First-principles data

According to CCSD(T)//ωB97X-D3(BJ), the gas-phase dissociative electron attachment e⁻ + CF3C≡CH → CF3⁻ + C2H (parent molecule: 3,3,3-trifluoropropyne) (remark: not checked against measurements) has a thermochemical onset at 0 K of 3.59 eV.
According to PBE0-D3(BJ)//ωB97X-D3(BJ), the gas-phase dissociative ionization e⁻ + Rh(MeCp)(CO)2 → Rh(MeCp)(CO) + CO⁺ + 2 e⁻ (remark: not checked against measurements; a ground state's spin is unsure) has a thermochemical onset at 0 K of 16.38 eV.
According to CCSD(T)//ωB97X-D3(BJ), the gas-phase dissociative ionization e⁻ + Al(acac) → Al + acac⁺ (rearranged) + 2 e⁻ (acac: acetylacetonato) (remark: not checked against measurements) has a thermochemical onset at 0 K of 13.53 eV.
At the B2GP-PLYP-D3(BJ)//ωB97X-D3(BJ) level, the gas-phase dissociative electron attachment e⁻ + TiCl(OMe)3 → Ti(OMe)3 + Cl⁻ (remark: not checked against measurements) shows a thermochemical onset at 0 K of 0.90 eV.
At the B2GP-PLYP-D3(BJ)//ωB97X-D3(BJ) level, the gas-phase dissociative ionization e⁻ + TiCp(OH)2 → TiCp(OH)⁺ + OH + 2 e⁻ (remark: not checked against measurements) shows a thermochemical onset at 0 K of 10.92 eV.
At the r2SCAN-D4//ωB97X-D3(BJ) level, the gas-phase dissociative ionization e⁻ + TaF3(OH) → TaF2(OH) + F⁺ + 2 e⁻ (remark: not checked against measurements) shows a thermochemical onset at 0 K of 23.56 eV.
According to B2GP-PLYP-D3(BJ)//ωB97X-D3(BJ), the gas-phase dissociative electron attachment e⁻ + Y(vinyl)Cl2 → Y(vinyl)Cl + Cl⁻ (remark: not checked against measurements) has a thermochemical onset at 0 K of 1.85 eV.
According to CCSD(T)//ωB97X-D3(BJ), the gas-phase ion-pair formation e⁻ + MnMe(CO) → Mn(CO)⁺ + CH3⁻ + e⁻ (remark: not checked against measurements; spin-contaminated; a structure keeps a stray imaginary mode) has a thermochemical onset at 0 K of 8.73 eV.
At the ωB97M-V//ωB97X-D3(BJ) level, the gas-phase dissociative electron attachment e⁻ + GeH2(NHMe2) → GeH2⁻ + HNMe2 (remark: not checked against measurements) shows a thermochemical onset at 0 K of 0.15 eV.
According to CCSD(T)//ωB97X-D3(BJ), the Ru(CO)⁺ + NH₃ + 2e⁻ channel in electron ionization of gas-phase Ru(CO)(NH₃) (remark: not checked against measurements) has a thermochemical onset at 0 K of 8.80 eV.
At the PBE0-D3(BJ)//ωB97X-D3(BJ) level, the C⁺ + I⁻ ion-pair channel in gas-phase electron–CI collisions (remark: not checked against measurements) shows a thermochemical onset at 0 K of 11.41 eV.
According to PBE0-D3(BJ)//ωB97X-D3(BJ), the F-loss channel forming RuF₂⁻ in DEA to gaseous RuF₃ (remark: not checked against measurements) has a thermochemical onset at 0 K of 1.34 eV.